Simulation summary

- Nb6BS3 (P6322): DFT (LDA) ρ 7.30 g cm⁻³, total density of states (TDOS) at EF 0.91 per eV per atom
- BaMnP2 (Amm2): DFT (r2SCAN) ρ 4.42 g cm⁻³, decomposition energy (negative if stable) 31 meV per atom, crystal binding energy relative to isolated atoms 4.01 eV/atom
- Ir3Ge7 (Im-3m): DFT (r2SCAN) ρ 10.93 g cm⁻³, decomposition energy (negative if stable) 10 meV per atom, crystal binding energy relative to isolated atoms 5.08 eV/atom, total density of states (TDOS) at EF 0.07 per eV per atom
- MnPdF5 (C2/c): r2SCAN+U ρ 4.60 g cm⁻³, decomposition energy (negative if stable) 35 meV per atom
- Ba5(O2)4(OH)2 (P1): DFT (r2SCAN) ρ 5.28 g cm⁻³, crystal binding energy relative to isolated atoms 4.55 eV/atom
- Fe2N (P-1): DFT (r2SCAN) ρ 6.81 g cm⁻³, decomposition energy (negative if stable) 82 meV per atom, crystal binding energy relative to isolated atoms 4.73 eV/atom, total density of states (TDOS) at EF 0.47 per eV per atom; vs experiment: Fe2N (phase not stated): density = 7.08 g/cm³ (X-ray density)
- Mn2O3 (C2/m): r2SCAN+U ρ 4.80 g cm⁻³, decomposition energy (negative if stable) 81 meV per atom; vs experiment: Mn2O3 (Ia-3): density = 4.82 g/cm³ (specific gravity)
- CaUSn6 (Fm-3m): DFT-PBE ρ 7.96 g cm⁻³, decomposition energy (negative if stable) 2 meV per atom, crystal binding energy relative to isolated atoms 3.67 eV/atom, total density of states (TDOS) at EF 0.92 per eV per atom
- VMo3Ni2B4 (Pmm2): DFT (r2SCAN) ρ 8.30 g cm⁻³, decomposition energy (negative if stable) 6 meV per atom, crystal binding energy relative to isolated atoms 6.12 eV/atom, total density of states (TDOS) at EF 0.43 per eV per atom
- Li4CuAlS4 (P21/m): DFT-PBE ρ 2.50 g cm⁻³, crystal binding energy relative to isolated atoms 3.70 eV/atom
- Li4NbS2Cl3 (P-6m2): r2SCAN+rVV10 ρ 3.07 g cm⁻³, decomposition energy (negative if stable) 23 meV per atom, crystal binding energy relative to isolated atoms 4.20 eV/atom
- SF2 (P41212): r2SCAN+D4 ρ 2.16 g cm⁻³, decomposition energy (negative if stable) 413 meV per atom
- Li3VS4 (P-43m): r2SCAN+rVV10 ρ 1.64 g cm⁻³, decomposition energy (negative if stable) 33 meV per atom, crystal binding energy relative to isolated atoms 3.99 eV/atom
- HfW2O8 (P-3m1): DFT-PBE ρ 5.64 g cm⁻³, decomposition energy (negative if stable) -1 meV per atom, crystal binding energy relative to isolated atoms 6.91 eV/atom
- MgAuAs (P63mc): DFT (r2SCAN) ρ 8.41 g cm⁻³, decomposition energy (negative if stable) 103 meV per atom, crystal binding energy relative to isolated atoms 3.05 eV/atom, total density of states (TDOS) at EF 0.13 per eV per atom
- Ge (Fmmm): DFT-PBE ρ 6.23 g cm⁻³, decomposition energy (negative if stable) 239 meV per atom, crystal binding energy relative to isolated atoms 3.49 eV/atom, total density of states (TDOS) at EF 0.36 per eV per atom; vs experiment: Ge (Fd-3m): cohesive energy = 376.6 kJ/mol (enthalpy of atomisation); Ge (diamond, Fd-3m): density = 5.32 g/cm³ (298 K)
- Li2TcCl6 (R-3): DFT (r2SCAN) ρ 2.67 g cm⁻³, decomposition energy (negative if stable) -43 meV per atom, crystal binding energy relative to isolated atoms 3.42 eV/atom
- CsTaCl6 (P4/nmm): r2SCAN+rVV10 ρ 3.46 g cm⁻³, decomposition energy (negative if stable) 29 meV per atom, crystal binding energy relative to isolated atoms 4.02 eV/atom
- CaSO4 (I41/amd): DFT-PBE ρ 2.92 g cm⁻³, decomposition energy (negative if stable) 23 meV per atom, crystal binding energy relative to isolated atoms 5.07 eV/atom; vs experiment: CaSO4 (CaSO4 II (anhydrite), Cmcm): density = 2.96 g/cm³; CaSO4 (Cmcm): cohesive energy = 2887.8 kJ/mol (298 K, standard enthalpy of atomisation)
- HfHO (P4/nmm): DFT (r2SCAN) ρ 12.01 g cm⁻³, decomposition energy (negative if stable) 371 meV per atom, crystal binding energy relative to isolated atoms 5.64 eV/atom, total density of states (TDOS) at EF 0.50 per eV per atom
- Ba2Au15As2 (C2/m), spin polarization neglected: DFT (r2SCAN) ρ 14.03 g cm⁻³, crystal binding energy relative to isolated atoms 3.48 eV/atom, total density of states (TDOS) at EF 0.301 per eV per atom
- TiCrH4 (C2/m): DFT (r2SCAN) ρ 4.21 g cm⁻³, crystal binding energy relative to isolated atoms 3.11 eV/atom, total density of states (TDOS) at EF 0.36 per eV per atom
- Ba2SbCl (Pnma): r2SCAN+rVV10 ρ 4.70 g cm⁻³, decomposition energy (negative if stable) 60 meV per atom, crystal binding energy relative to isolated atoms 4.08 eV/atom
- CsIr2Ga2 (I4/mmm): DFT (r2SCAN) ρ 10.54 g cm⁻³, crystal binding energy relative to isolated atoms 4.05 eV/atom, total density of states (TDOS) at EF 0.39 per eV per atom